First-principles data

formula; symmetry; theory; theoretical band-gap energy [eV]
Hf2Pd9Ga; P4/mmm; r2SCAN meta-GGA; 0.00